Simulation summary

AlB2-type niobium diboride in P6/mmm | PBEsol | minimum eigenvalue of the electron-phonon resistivity tensor ρ_e-ph at 300 K: 8.35 uOhm cm | electrical resistivity anisotropy ratio (max/min): 1.04 | resistivity due to phonon scattering at 77 K, calculated with Ziman's formula: 0.71 uOhm cm | temperature coefficient of resistivity (TCR) due to electron-phonon scattering at 300 K: 0.450 % per K | electron momentum relaxation time at 300 K (Drude model): 7.9 fs | plasma frequency (PBEsol): 8.53 eV
Li3Mo2N4 in R-3m, spin-orbit: if heavy | anisotropic Eliashberg theory in r2SCAN | r2SCAN superconducting critical temperature from the anisotropic Eliashberg equations with any spin–orbit coupling (SOC) correction applied: 1.0 K